Computed values

r2SCAN gives H_i in a-Al-Sn-Zn-O (Al:Sn:Zn = 1:2:4) (E_F = E_CBM, μ = ½E(H2)) (remark: a learned potential made the glass; not checked against measurements) a standard deviation over sites of the formation energy (charge +1) of 0.30 eV and a standard deviation over sites of the formation energy (charge -1, counting only the hydride at -1) of 0.38 eV.
HSE06 (relaxed in HSE06) gives vacant O site in amorphous In–Sn–Zn oxide (In:Sn:Zn = 1:1:1) (E_F = E_CBM, μ = ½E(O2)) (remark: a learned potential made the glass; not checked against measurements; some of its traps are shallow in r2SCAN, and may ionise in a larger cell) a standard deviation over sites of the formation energy (charge 0) of 0.39 eV.
HISS predicts that an O vacancy holding one H in amorphous In-Si-Zn oxide (In:Si:Zn = 3:1:2) (Fermi level at the conduction band minimum, against ½O2 and ½H2) (remark: a learned potential made the glass; not checked against measurements; some of its traps are shallow in r2SCAN, and may ionise in a larger cell; at some sites another trap is over 1 eV lower) has a standard deviation over sites of the formation energy (charge -1) of 0.53 eV.
DD-PBE0 predicts that an O vacancy holding one H in amorphous In-Ga-Mg oxide (In:Ga:Mg = 1:1:1) (Fermi level at the conduction band minimum, against ½O2 and ½H2) (remark: a learned potential made the glass; not checked against measurements; some of its traps are shallow in r2SCAN, and may ionise in a larger cell) has a standard deviation over sites of the formation energy (charge -1) of 0.61 eV.
HSE06 (relaxed in HSE06) predicts that an O vacancy in amorphous In-Ge oxide (In:Ge = 5:1) (Fermi level at the conduction band minimum, against ½O2) (remark: a learned potential made the glass; not checked against measurements; some of its traps are shallow in r2SCAN, and may ionise in a larger cell; at some sites another trap is over 1 eV lower) has a standard deviation over sites of the formation energy (charge 0) of 0.38 eV.
HISS predicts that interstitial Cl in amorphous In-Ga-Zn oxide (In:Ga:Zn = 5:1:6) (Fermi level at the conduction band minimum, against ½Cl2) (remark: a learned potential made the glass; not checked against measurements) has a standard deviation over sites of the formation energy (charge -1) of 0.28 eV.
HSE06 predicts that hydrogen interstitial (H_i) in amorphous In-Sc oxide with In:Sc = 5:1 (E_F = E_CBM, μ = ½E(H2)) (remark: a learned potential made the glass; not checked against measurements) has a standard deviation over sites of the formation energy (charge +1) of 0.11 eV and a standard deviation over sites of the formation energy (charge -1, counting only the hydride at -1) of 0.34 eV.
HSE06 (relaxed in HSE06) gives an O vacancy holding two H in amorphous In-Ga oxide (In:Ga = 1:5) (Fermi level at the conduction band minimum, against ½O2 and ½H2) (remark: a learned potential made the glass; not checked against measurements) a standard deviation over sites of the formation energy (charge +2) of 0.49 eV.
r2SCAN predicts that missing oxygen atom in amorphous In-La oxide with an In-to-La atomic ratio of 5:1 (E_F = E_CBM, μ = ½E(O2)) (remark: a learned potential made the glass; not checked against measurements) has a standard deviation over sites of the formation energy (charge +2) of 0.52 eV.
HSE06 (relaxed in HSE06) gives hydrogen interstitial (H_i) in amorphous In-W oxide with In:W = 14:1 (E_F = E_CBM, μ = ½E(H2)) (remark: a learned potential made the glass; not checked against measurements; single trapped electrons weren't searched, and may be lower in hybrids; some of its traps are shallow in r2SCAN, and may ionise in a larger cell) a standard deviation over sites of the formation energy (charge -1) of 0.39 eV.